Simulation summary

Ti5Zr2HfN8 (R3m), O(N) (site 6 of 8), 4.17% O substitution by PBEsol+U -> DOS within ~0.4 eV of EF 0.387 states/eV per atom
BaSrPbS4 (P21/m) by M11 -> strong optical absorption onset E_onset at 10 μm⁻¹ 6.729 eV, reflectance R at λ = 589 nm 9.834 %, refractive index at a wavelength of 589 nm 1.914, extinction coefficient κ (λ = 589 nm) 0.000, refractive index at a wavelength of 193 nm 2.345, extinction coefficient κ (λ = 193 nm) 0.000